{"compound": "InGaZnO₄ (amorphous)", "system": "O atom (bonded to 1 In, 1 Ga and 1 Zn; 3.23 Å from the defect) at an O vacancy (charge +2; the missing O was bonded to 3 In; nearest metals In at 2.1 Å, In at 2.2 Å, In at 2.2 Å, Zn at 3.0 Å and In at 3.2 Å)", "method": "HSE06 on r2SCAN geometries", "remark": "such values missed their lab check; a learned potential made the glass", "¹⁷O quadrupole coupling constant (C_Q) [MHz]": 5.20}